H interstitial defect in the vicinity of the orthorhombic HfO2(100)/a-SiO2 interface (site 6.1 Å deep in the orthorhombic HfO2 from interface 2, bound to 1 O (charge +1) or to 2 Hf (charge -1)) was studied in TASK (remark: one site in one model; shallow levels aren't counted; its depth differs with its charge), where its thermodynamically stable charge state at E_F = E_VBM of orthorhombic HfO2 equals 1 e and its favoured charge state with the Fermi level at the conduction band edge of orthorhombic HfO2 equals -1 e.